First-principles data

When Ti3Sn2S5Se5 in P3m1 is calculated with rVV10, the softest optical mode frequency at q = 0 (negative if unstable) is -60.46 cm^-1.
When MgLaAg2Ga2 in P-3m1, #164 is calculated with PBEsol, the softest optical mode frequency at q = 0 (negative if unstable) is 65.14 cm^-1.
When ZrTiV2Si2 in P4mm, #99 is calculated with HSE06, the softest optical mode frequency at q = 0 (negative if unstable) is 160.8 cm^-1.
We ran rVV10 on SrO4Cl2 in Ccce, #68 and found that its softest optical mode frequency at q = 0 (negative if unstable) is 90.11 cm^-1.
We ran r2SCAN on silver aluminium telluride in P-4m2, #115 and found that its softest optical mode frequency at q = 0 (negative if unstable) is 42.51 cm^-1, its directionally averaged lattice thermal conductivity κL at 300 K is 2.794 W/(m·K), its in-plane (⊥ c) lattice thermal conductivity at 300 K is 3.108 W/(m·K), its c-axis component of the lattice thermal conductivity tensor at 300 K is 2.165 W/(m·K) and its Tr(κL)/3 at 300 K with zero isotopic mass variance is 2.814 W/(m·K).
When MgGa2SnN4 in I-42m is calculated with PET-OMat-S (machine-learned potential), the softest optical mode frequency at q = 0 (negative if unstable) is 168.2 cm^-1.
We ran PBEsol on tetragonal Heusler Rh2FeSb and found that its softest optical mode frequency at q = 0 (negative if unstable) is 116.4 cm^-1.
We ran HSE06+D3 on C2INO in P-1, #2 (at 4 gigapascals) and found that its softest optical mode frequency at q = 0 (negative if unstable) is 45.60 cm^-1.
We ran rVV10 on CaS2O6 in R3, #146 and found that its softest optical mode frequency at q = 0 (negative if unstable) is 92.49 cm^-1.
When In3GaAl2As6 in P3m1, #156 is calculated with r2SCAN, the softest optical mode frequency at q = 0 (negative if unstable) is 32.23 cm^-1, the directionally averaged lattice thermal conductivity κL at 300 K is 16.82 W/(m·K), the in-plane (⊥ c) lattice thermal conductivity at 300 K is 19.97 W/(m·K) and the Tr(κL)/3 at 300 K with zero isotopic mass variance is 16.90 W/(m·K).
We ran PBEsol on Fe2CrCSn in P4/mmm, #123 ([001] axis strained by +3%, remaining dimensions unchanged) and found that its softest optical mode frequency at q = 0 (negative if unstable) is 79.34 cm^-1.
We ran r2SCAN+D3(BJ) on BaB2GeO6 in R-3 (-1.5% uniaxial strain along [0001]) and found that its softest optical mode frequency at q = 0 (negative if unstable) is 111.8 cm^-1, its average electronic part of the relative permittivity is 3.112, its directionally averaged long-wavelength refractive index is 1.764 and its ne − no is -0.099.
When sodium bismuth tungstate in I-4, #82 is calculated with HSE06, the softest optical mode frequency at q = 0 (negative if unstable) is 40.25 cm^-1.
When trichloroborane in P6_3/m, #176 (at 1 gigapascals) is calculated with vdW-DF3-opt2, the softest optical mode frequency at q = 0 (negative if unstable) is 56.80 cm^-1.
We ran r2SCAN on NbNi2 in I4/mmm and found that its softest optical mode frequency at q = 0 (negative if unstable) is 186.9 cm^-1.
We ran PBEsol on wolframite-type nickel(II) tungstate (biaxial ε∥ = -1%, (001) plane) (remark: not the ground state) and found that its softest optical mode frequency at q = 0 (negative if unstable) is 98.80 cm^-1.
When Cs2SrHgCl6 in Fm-3m, #225 is calculated with PBEsol, the softest optical mode frequency at q = 0 (negative if unstable) is -40.82 cm^-1, the average electronic part of the relative permittivity is 3.155, the directionally averaged long-wavelength refractive index is 1.776 and the ne − no is 0.000.
We ran PBEsol on CsMg4PAs2 in P4/mmm, #123 (biaxial ε∥ = -2%, (100) plane) and found that its softest optical mode frequency at q = 0 (negative if unstable) is 49.45 cm^-1.
When Mg4Sb2O in I4/mmm, #139 is calculated with r2SCAN, the softest optical mode frequency at q = 0 (negative if unstable) is 90.93 cm^-1.
We ran PBEsol on Ag5Cu3 in P4/mmm, #123 ([110] axis strained by +1.5%, remaining dimensions unchanged) and found that its softest optical mode frequency at q = 0 (negative if unstable) is 49.82 cm^-1.
When FeMnO3 in R-3, #148 is calculated with HSE06 (remark: doubtful: the run may have ended in a false, metastable or unconverged electronic or spin state), the softest optical mode frequency at q = 0 (negative if unstable) is -2351 cm^-1.
We ran PET-MAD-S 1.6 (machine-learned potential) on MgAg2SnSe4 in P-42m, #111 (+3% [001] uniaxial strain) and found that its softest optical mode frequency at q = 0 (negative if unstable) is 37.81 cm^-1.
We ran HSE06 on zinc aluminum selenide in I-42m, #121 and found that its softest optical mode frequency at q = 0 (negative if unstable) is 91.02 cm^-1.
We ran HSE06 on Hf2Ti2O in P4/mmm, #123 ([110] axis strained by +2%, remaining dimensions unchanged) and found that its softest optical mode frequency at q = 0 (negative if unstable) is 111.7 cm^-1.